With HSE06, we obtain for Ga₆Al₂N₇P (P3m1) an average DOS within approximately ±0.4 eV of the Fermi level of 0.031 states/eV per atom.

With HSE06, we obtain for a (100)-oriented InAu₇Ge₂ surface (I4/mmm) (slab thickness = 8.7 Å) a calculated Eg of 0.00 eV.

Calculations on Ti2Al3 (I4/mmm) with PBEsol yield a volume of 16.3 Å3/atom.

With rVV10, we obtain for Nb₂W₂O₁₁ (R3̄m) a formation energy from the elements of -2.53 eV per atom.

Calculations on a (010)-oriented La₂NiAu₂ surface (C2/m) (slab thickness = 8.0 Å) with r2SCAN yield an average nearest-neighbor distance of 2.644 Å, a film thickness measured between the outermost atomic centers of 6.452 Å and a minimum distance between any two atoms of 2.556 Å.

With HISS, we obtain for a (001)-oriented LuBiO₄ surface (P2/c) (slab thickness = 8.1 Å) a calculated Eg of 3.19 eV.

Calculations on a neutral missing lithium atom (site 3 of 3) in Li₃CuCl₄ (R3m) (32-site supercell) with DD-RSH-CAM (remark: doubtful: a hybrid seldom loses a moment, so this one has probably kept a false state from its start) yield a calculated largest spacing between adjacent energy levels near the Fermi level of 5.706 eV, a calculated energy of the lowest unoccupied state relative to the highest occupied state of 0.000 eV, a total spin moment per cell of 0.000 μ_B and a max. atomic spin moment ms of 0.156 μ_B.

With r²SCAN-L, we obtain for a (001)-oriented CrCo surface (Pmma) (slab thickness = 8.6 Å) a workfunction of 4.24 eV.